vdW-DF-cx run on cubic RhNiCuZn intermetallic [F-43m], (110) surface plane, 6.1 Å film (remark: doubtful: it includes the strain energy of another functional's geometry) finished: surface energy σ = 2.32 J/m2
PET-MAD-S 1.6 (machine-learned potential) run on tetragonal V4Mo5 intermetallic [I4/mmm], (100) surface plane, 9.1 Å film finished: surface energy σ = 3.32 J/m2
HSE06 run on trigonal Ti3HfC2As2 [P3m1], (11-20) surface plane, 6.4 Å film (remark: doubtful: it includes the strain energy of another functional's geometry) finished: surface energy σ = 2.14 J/m2
HSE12s run on cubic Y2RuCo intermetallic [Fm-3m], (110) surface plane, 11.8 Å film (remark: doubtful: it includes the strain energy of another functional's geometry) finished: surface energy σ = -0.41 J/m2
PBEsol run on TiGe [Cmcm], (001) surface, 16.5 Å film finished: surface energy σ = 1.68 J/m2
HSE06 run on TiAlV2C4 [C2/m], (010) surface, 7.4 Å film (remark: doubtful: it includes the strain energy of another functional's geometry) finished: surface energy σ = 3.26 J/m2
HSE12s run on monoclinic calcium zinc silicide Ca3Zn2Si4 [C2/m], (010) surface plane, 6.1 Å film (remark: doubtful: it includes the strain energy of another functional's geometry) finished: surface energy σ = 1.04 J/m2
PBEsol run on monoclinic barium tin oxide Ba2Sn3O8 [C2/m], (110) surface plane, 11.4 Å film finished: surface energy σ = 0.80 J/m2